Calculated properties

Si-substituted ZrO$_{2}$ (monoclinic, P21/c) with a Si cation fraction of 6.25% (polar-phase (111) in-plane lattice, ε$_{∥}$ = -1%, this phase in its lowest-energy epitaxial orientation, single quasirandom Zr$_{30}$Si$_{2}$O$_{64}$ supercell) was studied in r2SCAN+rVV10 (remark: not checked against measurements; the monoclinic phase is strongly distorted), where its calculated band gap (counting any defect levels) equals 4.62 eV.